DFT results

formula & space group & functional & G [GPa] & Young's modulus [GPa] \\
\hline
Fe2Al2SiTe2 & C2/m & r²SCAN & 19 & 47 \\
rhombohedral Mg$_{13}$Se$_7$S$_6$ & #148 & r²SCAN & 51 & 123 \\
tetragonal Hf$_3$TiTe$_2$ & #99 & r²SCAN+D4 & 35 & 85 \\
hexagonal tin arsenide (SnAs) & #194 & r²SCAN & 44.5 & 110 \\
trigonal Zr$_2$CH$_2$ & #164 & r²SCAN & 116 & 286 \\
monoclinic CsAlTe$_2$ & #15 & r²SCAN+rVV10 & 9 & 24 \\
Li2GeV2O8 & P-4 & r²SCAN & 16 & 41 \\
rhombohedral Ca$_3$N & #167 & r²SCAN & 25 & 60 \\